First-principles data

Within PBEsol ΔSCF on r2SCAN+rVV10 geometries, a surface Hf atom (bonded to 6 O; 0.9 Å below the adsorbate-free surface's top heavy atom) beside reacted AlMe2(OiPr) (split into C4H10AlO (on Hf and O) and CH3 (on Hf)) on bare monoclinic HfO2(001) (coverage 0.95 per nm²) (remark: its lab check passed, but had no case like this; the surface is metastable, as it has a lower form; its calibration, in a metal, may not carry over; other products may be lower; less sure for a transition metal in a compound) is found to have a Hf 4f7/2 core-level binding energy (CLBE, from the surface's pre-adsorption vacuum level, aligned to one measured peak) of 21.85 eV.